formula  symmetry  case  theory  remark  substitution energy [eV]
FeGa3 (iron trigallide)  P4_2/mnm  Mn-on-Fe substitution (MnFe), sublattice concentration 1/8  DFT (PBEsol)  -  0.6
Pd3Au8  C2/m  Ag substituting for Au (site 3 of 4), 1 in 24  r2SCAN meta-GGA  -  -0.1
BiCo2F9  P321  Cl-on-F substitution (ClF) (next to 1 Co), sublattice concentration 1/27  r2SCAN+rVV10  not the ground state; doubtful: the cells may differ in a second way, such as a distortion that only some of them made, so their differences needn't come from the stated change  1.0
Pb2Bi2S3Po2  P-3m1  Se-on-Po substitution (SePo), sublattice concentration 1/8  HSE06 hybrid DFT  doubtful: it includes the strain energy of another functional's geometry  -0.3
AgHgSI  P212121  Te substituting for I, 1 in 8  PET-MAD-S 1.6 (machine-learned potential)  -  1.3
ordered AlP0.625Sb0.375  Amm2  Ge-on-P substitution (GeP) (site 1 of 4), sublattice concentration 1/20  PET-MAD-S 1.6 (machine-learned potential)  -  1.7
RbK2P  Fm-3m  Bi-on-P substitution (BiP), sublattice concentration 1/8  rMS-RPBEl  -  -0.6
Mg14CuBi  P-6m2  Li substituting for Mg (next to 12 Mg), 1 in 28  DFT (PBEsol)  -  -0.2
LaZnIn  P31m  Cd-on-Zn substitution (CdZn) (next to 3 In and 6 La), sublattice concentration 1/9  vdW-DF3-opt1  doubtful: it includes the strain energy of another functional's geometry  0.1
NiCuGa4  Fmmm  Li-on-Ni substitution (LiNi), sublattice concentration 1/4  DFT (PBEsol)  -  0.8
Ru3RhAl4  P4/mmm  Zn-on-Al substitution (ZnAl) (next to 4 Rh and 4 Ru), sublattice concentration 1/16  TM  doubtful: it includes the strain energy of another functional's geometry  1.5
Ta7Mo  P4/mmm  Hf-on-Mo substitution (HfMo), sublattice concentration 1/4  BEEF-vdW  doubtful: it includes the strain energy of another functional's geometry  0.5
CaY2ZrO6  R3  Ba-on-Y substitution (BaY) (site 2 of 2), sublattice concentration 1/8  MACE-MPA-0 (machine-learned potential)  -  3.4
ordered PbSe0.5Te0.5  Pmm2  P-on-Se substitution (PSe), sublattice concentration 1/8  MACE-MPA-0 (machine-learned potential)  -  1.8
wurtzite-stannite Cu2ZnGeS4  Pmn21  As substituting for S (site 1 of 3), 1 in 16  SOGGA11  doubtful: it includes the strain energy of another functional's geometry  1.1
Ti3CrN4  Pmmm  W-on-Ti substitution (WTi) (site 2 of 2), sublattice concentration 1/12  r2SCAN meta-GGA  -  3.8
PdSnSe4  C2/m  N substituting for Se (next to 2 Pd and 1 Sn), 1 in 24  rVV10  -  3.2
NbMo2ReTe8  Pmm2  Bi-on-Te substitution (BiTe) (site 4 of 4), sublattice concentration 1/32  HSE06 hybrid DFT  doubtful: it includes the strain energy of another functional's geometry  1.9
K3H2GeNO3  P-1  In-on-Ge substitution (InGe), sublattice concentration 1/4  r2SCAN meta-GGA  -  3.8
InAl5Sb6  P3m1  Ge-on-In substitution (GeIn), sublattice concentration 1/4  r2SCAN meta-GGA  -  1.2
Cr4Al3  I4/mmm  Zn substituting for Al (next to 8 Al and 6 Cr), 1 in 15  SevenNet-l3i5 (machine-learned potential)  -  0.1
CaRuRhC2  I-4m2  Pd-on-Ru substitution (PdRu), sublattice concentration 1/5  r2SCAN-L  doubtful: it includes the strain energy of another functional's geometry  0.6
kagome-staircase nickel orthovanadate  -  F-on-O substitution (F(O)) (site 2 of 3), sublattice concentration 1/16  vdW-DF-C09  doubtful: it includes the strain energy of another functional's geometry  -0.1
Ti5Rh3  Im-3m  Co-on-Rh substitution (CoRh), sublattice concentration 1/12  HSE06 hybrid DFT  -  2.0
ScPd2Cu  P4/mmm  Zn-on-Cu substitution (ZnCu), sublattice concentration 1/8  r2SCAN meta-GGA  -  0.1
ordered Hf0.5Ti0.5Se2  P2/m  Sb-on-Ti substitution (SbTi), sublattice concentration 1/4  r2SCAN+D3(BJ)  -  3.6
ordered AgAlS0.5Te1.5  C2  As-on-S substitution (AsS), sublattice concentration 1/4  r2SCAN meta-GGA  -  1.9
D03 Fe3Ge  -  Ni-on-Ge substitution (NiGe), sublattice concentration 1/8  r2SCAN+rVV10  -  0.2
Ta2NbCN2  P3m1  Zr-on-Nb substitution (ZrNb), sublattice concentration 1/4  MS0  doubtful: it includes the strain energy of another functional's geometry  0.2
MnFe8Pt3  P2/m  Pb-on-Pt substitution (PbPt) (next to 11 Fe and 1 Mn), sublattice concentration 1/6  MACE-MPA-0 (machine-learned potential)  not the ground state  2.1
PdZn8  I4/mmm  Ag-on-Zn substitution (AgZn) (next to 2 Pd and 10 Zn), sublattice concentration 1/24  SevenNet-0 (machine-learned potential)  -  -0.2
double perovskite Sr2CoNbO6  Fm-3m  Zn-on-Co substitution (ZnCo), sublattice concentration 1/4  r2SCAN meta-GGA  doubtful: the cells may be in different spin or electronic states, so their differences needn't come from the stated change  2.5